DFT results

Within RPBE//rev-vdW-DF2, Ru(acac)3* + O* → Ru(CH3C(O)CHC(CH2)O)(acac)2* + OH* on Ru(10-11) (acac: acetylacetonate) (remark: close to its periodic image, so may depend on the cell's size; the barrier may be too low, as DFT didn't follow the whole path) is found to have an activation barrier from reactants adsorbed at infinite separation of 0.90 eV. Within HSE06 on r2SCAN+rVV10 geometries, Pca2₁ HfO2 with 3.12% Pb on cation sites, compensated by vacancies on 1.56% of O sites (stress-free, one quasi-random Hf31PbO63 cell) (remark: not checked against measurements) is found to have a computed bandgap (counting any defect levels) of 4.30 eV. Within r2SCAN meta-GGA, Cu substituting for Co at the B20 CoSi(001)/Ti-terminated TiN(111) coincidence interface (one solute atom per 1.15 nm², matched at 6:15 surface cells, rotated by 0°, TiN strained by 1.5% and -2.4%) (remark: not checked against measurements; an idealized interface, with no sites tried inside the TiN; the host has moments that may be an artifact; the interface was relaxed in a higher electronic state; the conductor would break within itself first) is found to have a free-surface segregation energy E_seg^FS (solute on the TiN fracture surface, referenced to a substitutional site in bulk CoSi, negative if bound) of 0.48 eV. Within HSE06 (relaxed in HSE06), O vacancy in a-InGaZnO4 (64 sampled sites that can trap electrons, Fermi level at the conduction band minimum) (remark: a learned potential made the glass; not checked against measurements) is found to have a site fraction with stable q = +2 of 61 % and a site fraction with stable q = 0 of 39 %. Within r2SCAN ΔSCF, a Ga atom (neighbours O at 1.82, 1.84, 2.05 and 2.07 Å; H at 1.68 Å; nearest metal Ga at 2.97 Å; 1.68 Å from the defect) at an O vacancy holding one H (charge -1; as H on metal; the missing O was bonded to 3 Ga; nearest metals Ga at 1.8 Å, Ga at 1.9 Å, Ga at 2.2 Å, Ga at 3.3 Å and Ga at 3.9 Å) in amorphous In-Ga mixed oxide with a molar In-to-Ga ratio of 1:5 (remark: not checked against measurements; a learned potential made the glass; metals trap two of the electrons, and in HSE06 such forms are almost never as stable as charge +1; without the cell's charged background, about 0.2 eV higher per unit of positive charge) is found to have a ΔBE(Ga 2p) relative to the Ga mean in the defect-free film of 0.03 eV. Within HSE06 hybrid DFT, Cr on Si's site in 4H-SiC [P63mc] (4H polytype, charge -1, spin 3/2, on the quasi-cubic site of Si, about Cs symmetry, nucleus: C with 3 Si at 1.83 to 1.86 Å and 1 Cr at 2.00 Å, 2.0 Å from the atom with the most spin, mean of 2 alike) is found to have a ¹³C hyperfine A-tensor eigenvalue closest to zero of -12.2 MHz, a ¹³C hyperfine tensor eigenvalue with the second-largest absolute value of -14.5 MHz, a largest-magnitude principal value of the ¹³C hyperfine tensor of -17.0 MHz and a core contribution to A_iso(¹³C) of 2.43 MHz. Within DFT (PBEsol), a rutile cell of 8 TiO2 formula units with 2 Ti replaced with Al and 1 O atom removed (lowest arrangement found, (100) film clamped to the lattice of RuO2, space group P1, the ideal rutile cell's axes) (remark: not checked against measurements; functionals give different space groups) is found to have an a of 4.481 Å, a b-axis lattice constant of 4.467 Å, a cell parameter along the c axis of 3.094 Å, a unit-cell volume per formula unit (V/Z) of 30.95 Å^3 and a greatest deviation of any interaxial angle from 90° of 1.8 deg. Within LAK on r2SCAN geometries, an O atom (bonded to 2 In and 1 Ga at 1.82 to 2.16 Å) in amorphous In-Ga mixed oxide with a molar In-to-Ga ratio of 1:1 (defect-free, quenched sample 2) (remark: such values missed their lab check; a learned potential made the glass) is found to have a nuclear quadrupole coupling constant C_Q of ¹⁷O of 4.79 MHz. Within TASK, an O-vacancy center near the interface of a nitrided SiO2 gate dielectric on polar-oriented 4H-SiC (0.9 Å into the amorphous SiO2 from interface 1, the Si face, (0001), of 4H-SiC against nitrided SiO2) (remark: one site in one model; shallow levels aren't counted) is found to have an energetically favored charge state across the whole 4H-SiC bandgap of 0.00 e. gaseous GaCl(NEt2) (name: chloro(diethylamido)gallium) was studied in ωB97M-V without VV10//ωB97X-D3(BJ) (remark: not checked against measurements), where its mean static electronic polarisability equals 15.9 Å^3. Within DD-PBE0, fluorine substituting for oxygen in amorphous indium gallium zinc oxide (In:Ga:Zn = 3:1:2) (at an O site originally bonded to Ga at 1.95 Å, In at 2.08 Å, In at 2.19 Å, In at 2.27 Å) (remark: a learned potential made the glass; not checked against measurements; one site in one model) is found to have a trap depth Ec − Et (+/-) of 0.11 eV. The reaction Co(CH3COO)* + CH3COOH(g) → Co(CH3COO)2* + 0.5 H2(g) at the added Co atom (originally bonded to 3 Co) on Co(0001) carrying one adatom (1.31 nm² cell) was studied in rev-vdW-DF2//r2SCAN+rVV10 (remark: not checked against measurements), where its reaction energy of the ligand uptake step equals -1.12 eV. Within ωB97M-V/SMD//B3LYP-D4, the fourth transition state in the aqueous cleavage of the Si-N bond of Si(NH2)2F-NHSiH3 (a cluster model of silicon nitride) by H3PO4 (4 further explicit waters, etchant at 1 mol/L, associative path; at this point: H transfer) is found to have a Si-N Wiberg bond order (bond to the leaving group) of 0.67, an IAO atomic charge at the Si centre of 1.80 e and a charge of the departing N atom in the intrinsic atomic orbital basis of -1.20 e. Within optB88-vdW//r2SCAN+rVV10, the reaction O-H* + Ru(C6H6)(chd) → O-Ru(chd)(C6H6·H)* (Ru(C6H6)(chd) = (benzene)(1,3-cyclohexadiene)ruthenium) on amorphous TiO2 with 4.1 OH per nm² (1.46 nm² cell) (remark: not checked against measurements; one patch of a glass that a learned potential made) is found to have a ΔE_rxn (separated reactants → adsorbed products, surface annealed) of -1.20 eV. O migration by the interstitial mechanism in Ta2N [P-31m] (at the highest saddle for diffusion in three dimensions, O next to 4 Ta and 3 N) was studied in r2SCAN meta-GGA, where its shortest O-Ta interatomic distance equals 1.97 Å, its shortest O-N interatomic distance equals 2.34 Å, its separation of the oxygen atom from the closest ideal O-neighboring tantalum lattice site equals 1.76 Å and its O jump distance equals 1.90 Å. Within ωB97M-V/SMD//B3LYP-D4 with no outer waters, [Ru(C4H5O6)(H2O)4]²⁺(aq) (octahedral, doublet, ligand bound by 1 alcohol O and 1 carboxyl O, protonated at alcohol O and carboxyl O ×2; ligand, in any protonation state: L-tartrate) is found to have a partial charge on Ru from IAO population analysis of 1.36 e, an intrinsic atomic orbital charge on the L-tartrate ligand of -0.17 e, a mean net charge per inner-sphere water molecule in the intrinsic atomic orbital basis of 0.20 e, an IAO charge on the most positive H of 0.452 e and an unpaired spin population on the Ru atom of 0.85.